r²SCAN predicts that Cs2Cd3Nb2S9 in P1, no. 1 has an ion-clamped dielectric constant (r²SCAN) of 4.21.

As measured, V2O5 (Pmmn) has an electronic permittivity of 4. r²SCAN predicts that divanadium pentoxide in C2/m, no. 12 has an ion-clamped dielectric constant (r²SCAN) of 4.69.

r²SCAN predicts that RbClO4 in Pnma has an ion-clamped dielectric constant (r²SCAN) of 2.17.

r²SCAN gives Ca2Ti5O12 in P-1 an ion-clamped dielectric constant (r²SCAN) of 5.69.

r²SCAN predicts that Rb3AuC4 in I4/mmm, no. 139 has an ion-clamped dielectric constant (r²SCAN) of 2.70.

r²SCAN gives sodium borofluoride in I-42m, no. 121 an ion-clamped dielectric constant (r²SCAN) of 1.76.

r²SCAN predicts that RbBaAgC4 in I4mm, no. 107 has an ion-clamped dielectric constant (r²SCAN) of 3.25.

r²SCAN gives NaMgAs in P4/nmm, no. 129 an ion-clamped dielectric constant (r²SCAN) of 6.64.

r²SCAN gives Rb2CeCl6 in P-3m1, no. 164 an ion-clamped dielectric constant (r²SCAN) of 3.12.

r²SCAN gives nitrate of soda in Ccc2, no. 37 an ion-clamped dielectric constant (r²SCAN) of 1.73.

r²SCAN gives elpasolite Cs2NaScF6 in Fm-3m, no. 225 an ion-clamped dielectric constant (r²SCAN) of 2.32.

Experiment gives ZnSnP2 (disordered zincblende, F-43m) an electronic permittivity of 8.3 (300 K). r²SCAN gives zinc tin diphosphide in R3m, no. 160 an ion-clamped dielectric constant (r²SCAN) of 12.68.